With hybrid DFT (HSE06), we obtain for monoclinic rubidium gold oxide RbAuO$_2$ [P2$_1$/m] (remark: doubtful: two programs disagree under PBEsol) a theoretical electronic band gap of 3.31 eV.
Calculations on substitutional vanadium on the Ti site in rhombohedral TiMo$_2$Si$_2$C$_5$ [R3m] (1-in-4 replacement) with BEEF-vdW yield a DOS near E$_F$ (about ±0.4 eV) of 0.385 states/eV per atom.
With HSEsol+SOC, we obtain for orthorhombic hafnium zirconium gallium oxide HfZr$_5$Ga$_2$O$_2$ [Amm2] a theoretical electronic band gap of 0.00 eV.
With DFT (r2SCAN), we obtain for the point defect Cu$_{Sn}$ in chalcopyrite zinc tin phosphide [I-42d] (1-in-8 replacement) a lattice parameter along the a axis of 5.615 Å, a c-axis length of 11.15 Å, a ⟨d⟩ from the doped site to its 4 NNs of 2.289 Å and a relative change in volume per atom of -2.667 %.
Calculations on CsRbTe3 [Cmc21] with DFT (PBEsol) yield an average volume per atom of 40.9 Å3/atom.
With DFT (PBEsol), we obtain for a (100)-oriented slab of V-Mn-Pd compound V$_2$MnPd$_8$ (thickness t ≈ 13 Å (ordered-cell indices), Ni substitution at the outermost Pd sites) (remark: doubtful) an E$_{vac}$ − E$_F$ of 4.03 eV.
Calculations on a (111) slab of cubic Mn-Pt compound Mn$_3$Pt [Pm-3m] (8.3 Å thick film) with DFT (r2SCAN) (remark: doubtful: it includes the strain energy of another functional's geometry) yield an E$_{surf}$ of 2.09 J/m^2.
With DFT (PBEsol), we obtain for a neutral Sc vacancy in MgScZn3 [P21/m] (40-atom cell) a DOS near E$_F$ (about ±0.4 eV) of 0.513 states/eV per atom.